compound & space group & method & result \\
\hline
Ti₃GaC & C2/m & r2SCAN & ε″ (interband, 0.5 eV) 49; ε″ (interband, 0.75 eV) 30; ε″ (interband, 1 eV) 23; ε″ (interband, 1.25 eV) 19; ε″ (interband, 1.5 eV) 18; ε″ (interband, 2 eV) 17 \\
CaMgAgGe2 & I-4m2 & r2SCAN & spectral reflectance R(λ) at 450 nm 49 %; spectral reflectance R(λ) at 550 nm 46 %; spectral reflectance R(λ) at 633 nm 43 %; spectral reflectance R(λ) at 650 nm 43 % \\